{"formula": "Br-terminated Ge(100)-(2×1) (one Br per dimer atom)", "case": "etch step (*Ge)2(*GeBr)GeBr + Br2(g) → (*Ge)(*GeBr)GeBr2 + *GeBr (Br2 breaking the Ge-Ge back bond), A_cell = 1.28 nm²", "xc": "HSE06-D3(BJ)//r²SCAN+rVV10", "remark": "its k-points omit Γ, so the gap may be too wide", "calculated gap of the thin slab with its surface states (before the step) [eV]": 1.64, "highest occupied level of the slab (before the step, relative to vacuum) [eV]": -6.30, "lowest unoccupied level of the slab (before the step, relative to vacuum) [eV]": -4.66, "calculated gap of the thin slab with its surface states (after the step, with any gaseous product gone) [eV]": 1.51, "highest occupied level of the slab (after the step, with any gaseous product gone, relative to vacuum) [eV]": -6.34, "lowest unoccupied level of the slab (after the step, with any gaseous product gone, relative to vacuum) [eV]": -4.83}
{"formula": "amorphous SiO2 with 4.1 OH per nm²", "case": "reaction O-H* + Zr(NMe2)4 → O-Zr(NMe2)3* + HNMe2 (first ligand exchange), 1.45 nm² cell", "xc": "r²SCAN+rVV10", "remark": "one patch of a glass that a learned potential made", "calculated gap of the thin slab with its surface states (before the step) [eV]": 6.21}
{"formula": "amorphous Si3N4 with 4.3 × 10¹⁴ F/cm² and 4.3 × 10¹⁴ NH/cm²", "case": "etch step (*N)SiF3 + CHF3(g) → *N(CHF2) + SiF4(g) (CHF3 breaking the last Si-N back bond; once the site has reacted with 2 HF), surface Si with pre-reaction bonds to F of 1.57, 1.58 and 1.58 Å and to N of 1.67 Å, of which the 1.67 Å one breaks, lateral cell area 1.16 nm²", "xc": "HSE06-D3(BJ)//r²SCAN+rVV10", "remark": "one patch of a glass that a learned potential made; one site of one small amorphous model; the surface is metastable, as it has a lower form", "calculated gap of the thin slab with its surface states (before the step) [eV]": 5.08, "highest occupied level of the slab (before the step, relative to vacuum) [eV]": -6.86, "lowest unoccupied level of the slab (before the step, relative to vacuum) [eV]": -1.79, "calculated gap of the thin slab with its surface states (at the transition state) [eV]": 2.29}